Simulation summary

| formula | space group | method | result |
|---|---|---|---|
| Sr6Cu3P5 | P42mc | r²SCAN+rVV10 | n-type DOS effective mass 0.76 mₑ; conduction band effective density of states Nc at 300 K 1.7e+19 cm^-3; energy separation to the next conduction band 0.06 eV; effective hole mass 7.3 mₑ; valence band DOS mass 8.1 mₑ; valence band effective density of states Nv at 300 K 5.8e+20 cm^-3 |
| Ca2ZnAsP | Cmc21 | r²SCAN + spin-orbit coupling | electronic band gap at the r2SCAN+SOC level 1.23 eV |
| Hf2Na2Se6Zn | C2/m, No. 12 | r²SCAN+rVV10 shifted to the HSE06 gap | calculated optical absorption onset relative to Eg 0.57 eV; photon energy at which the direct absorption coefficient reaches 10 μm⁻¹ 2.61 eV; coefficient of direct absorption for 589 nm light 0.00 per μm; ideal solar cell efficiency for a 0.5 μm thick absorber with direct absorption only 11.8 % |
| LaO4Ta | P21/c, No. 14 | r2SCAN meta-GGA | bulk-to-shear modulus ratio 2.15; longitudinal sound velocity 5.40 km s⁻¹; transverse elastic wave velocity vt 2.90 km s⁻¹; average speed of sound 3.23 km s⁻¹; Debye temperature θD 399 K; minimum lattice thermal conductivity 1.1 W m-1 K-1 |